[HISS] α-quartz silicon dioxide (P3221, No. 154), B dopant on a Si site adjacent to a P dopant on a Si site, overall spin moment 0 μB when the defect charge is 0, 1 μB when it is -1, metastable arrangement when it is 0 (remark: one charge is never the lowest (negative U); such values missed their lab check): E(q = 0, R_eq of q = -1) − E(q = 0, R_eq of q = 0) = 3.95 eV, Huang–Rhys factor in charge state 0, starting from the geometry of charge state -1 = 90, effective vibrational quantum ħΩ at charge 0 along the generalized coordinate Q between charge states 0 and -1 = 42 meV, effective vibrational quantum ħΩ at charge -1 along the generalized coordinate Q between charge states 0 and -1 = 45 meV, free-to-bound emission linewidth at 0 K (hole capture in charge state -1) = 0.88 eV